Simulation summary

According to LDA, Rb2CdF4 (space group I4/mmm) ((001)-plane biaxial strain: +1.6%, cell clamped out of plane) has an E_strained − E_unstrained of 3.558 meV atom⁻¹ and a direction-averaged in-plane stress σ_ip (positive for tension) of 1.955 GPa.
At the r2SCAN level, ZnMoN2 (space group P63/mmc) (biaxially strained by +0.75% in the (10-10) plane) shows an E_strained − E_unstrained of 1.827 meV atom⁻¹ and a direction-averaged in-plane stress σ_ip (positive for tension) of 3.942 GPa.
At the PBEsol level, In2Al5As4Bi3 (space group R3m) (uniaxial strain ε = +1.6% along [1-100]) shows an E_strained − E_unstrained of 1.582 meV atom⁻¹ and a uniaxial normal stress (compression negative) of 1.123 GPa.
According to r2SCAN, In4P3Sb (space group Amm2) (biaxially strained by +0.75% in the (100) plane) has an E_strained − E_unstrained of 1.034 meV atom⁻¹ and a direction-averaged in-plane stress σ_ip (positive for tension) of 0.831 GPa.
At the PBEsol level, MgCdZnS3 (space group R3m) (uniaxial strain ε = +2% along [11-20]) shows an E_strained − E_unstrained of 1.552 meV atom⁻¹ and a uniaxial normal stress (compression negative) of 1.118 GPa.
At the r2SCAN+SOC level, Ba4P2O (space group Cmce) (biaxially strained by -1% in the (001) plane) shows an E_strained − E_unstrained of 1.211 meV atom⁻¹ and a direction-averaged in-plane stress σ_ip (positive for tension) of -0.614 GPa.
According to MACE-MPA-0 (machine-learned potential), Sr2TiNbO6 (space group I4/m) (+3% uniaxial strain along [110], other dimensions held) has an E_strained − E_unstrained of 9.495 meV atom⁻¹ and a uniaxial normal stress (compression negative) of 7.488 GPa.
At the r2SCAN level, Pb2MgSnTe4 (space group R3m) ((11-20)-plane biaxial strain: +2%, cell clamped out of plane) shows an E_strained − E_unstrained of 5.949 meV atom⁻¹ and a direction-averaged in-plane stress σ_ip (positive for tension) of 1.133 GPa.